1. orthorhombic Ni₂Sc₂Zn(010) slab (Immm, #71), 7.7 Å film: DFT (r2SCAN) surface energy 1.85 J/m2
2. monoclinic Sc₂SrTe₄ (P2₁/m, #11), yttrium substitutional on strontium (Y_Sr), 1 in 4: rev-vdW-DF2 (remark: doubtful: it includes the strain energy of another functional's geometry) substitution energy 0.44 eV